r²SCAN predicts that LiCuFe2Se4 [P-42m] has a magnetic moment per atom of 0.0 Bohr magnetons per atom.